DFT results

## monoclinic Bi2Sr (C2/m)
r2SCAN+rVV10 results
Ep,mid/Ep,max of the three principal plasma energies: 0.64
solar absorptance αs (flat surface): 46 %
light transmittance τv of a layer of thickness 200 nm under daylight illumination: 0.00 %
Q_LSP (−ε′/ε″) at 555 nm: 0.25
optical reflectance for 555 nm light: 53 %
absolute reflectance anisotropy between polarizations at 555 nm: 41 points

## tetragonal Hf2Ge (I4/mcm), (332) facet
DFT-r2SCAN results
work function: 4.11 eV